Q: What does r²SCAN give for Sc4Ni2IrZn [#166]?
A: The shear modulus is 52.3 GPa, the Young's modulus is 136 GPa, the Poisson ratio is 0.31, the density is 6.94 g/cm³, the hydrostatic bulk modulus is 117 GPa and the universal anisotropy index is 0.02.

Task: estimate the r²SCAN result for AlZr4N2S [P-6m2].
Answer: elastic constant (C11) 267 GPa, elastic constant (C12) 108 GPa, elastic constant (C13) 107 GPa, elastic constant (C33) 285 GPa and elastic constant (C44) 123 GPa

Task: estimate the r²SCAN+rVV10 result for Bi3Te2Se2 [#12].
Answer: electrons per atom (filled shells, Bi 6s) 2.0, band centre from the Fermi level (filled shells, Bi 6s) -11.52 eV, electrons per atom (filled shells, Bi 6p) 2.5, electrons per atom (filled shells, Te 5s) 1.9, band centre from the Fermi level (filled shells, Te 5s) -11.60 eV and electrons per atom (filled shells, Te 5p) 4.4

Task: estimate the r²SCAN result for Sr2PdZn4Ga3 [P-4m2].
Answer: states at the Fermi level 0.36 per eV per atom

Task: estimate the r²SCAN result for the 155Gd Mössbauer spectrum of GdPa2O6 [Immm].
Answer: isomer shift against a source in SmPd3 (Gd) 0.60 mm/s, quadrupole coupling (Gd) 0.52 mm/s, field gradient Vzz (Gd) 1.18 ×10²¹ V/m² and field gradient's asymmetry (Gd) 0.41

Q: What does r²SCAN+U give for NbVO4 [P21/c]?
A: The volume is 11.1 Å³ per atom.

Q: What does r²SCAN give for Y2Mg3Au9 [#21]?
A: The states at Fermi level with spin-orbit coupling is 0.41 per eV per atom.

Task: estimate the r²SCAN result for CrMnP [#189].
Answer: magnetic moment 0.03 μB per atom